First-principles data

Within rev-vdW-DF2, Ru(CH3NC(CH3)NCH2)(Me-amd)(CO)2 adsorbed on Ru(0001) (Me-amd: N,N'-dimethylacetamidinate) (remark: some starts fell apart, so it may be short-lived) is found to have a net atoms-in-molecules (AIM) charge of the adsorbate of -1.07 e, an adsorbate-induced work function change, one adsorbate per 1.59 nm² of -1.01 eV and a highest adsorbate normal-mode frequency (harmonic approximation) of 3095 1/cm.